Within r²SCAN+rVV10//rev-vdW-DF2, the reaction Ni(Cp)* → Ni* + (Cp)* on Al/Ni-terminated NiAl(110) precovered with 2.4 Ni(Cp) per nm² (1.64 nm² cell) (remark: the same calculation in rev-vdW-DF2 missed its lab check on clean surfaces' barriers; the barrier may be too high, as the path starts above the reactants' lowest state; the saddle has no imaginary mode on a rigid slab; a lower path may have been missed; DFT didn't follow the whole path) is found to have an activation barrier from the adsorbed reactant of 1.62 eV and a reverse activation barrier from the separately adsorbed products of 0.85 eV.